Calculated properties

r2SCAN predicts that intermetallic Ag6InGa2 (P-1, triclinic) has a R(450 nm) of 71 %, a R(550 nm) of 72 %, a R(633 nm) of 73 % and a R(650 nm) of 74 %. r2SCAN predicts that intermetallic Sr2InSn6 (Immm, orthorhombic) has a R(450 nm) of 61 %, a R(550 nm) of 58 %, a R(633 nm) of 56 % and a R(650 nm) of 55 %. r²SCAN+rVV10 gives intermetallic Ba3Ca2Bi4 (C2/m, monoclinic) a R(450 nm) of 42 %, a R(550 nm) of 43 %, a R(633 nm) of 40 % and a R(650 nm) of 39 %. r2SCAN predicts that the chromium nickel antimonide Cr3NiSb4 (P-3m1, trigonal) has a R(450 nm) of 45 %, a R(550 nm) of 50 %, a R(633 nm) of 48 % and a R(650 nm) of 49 %.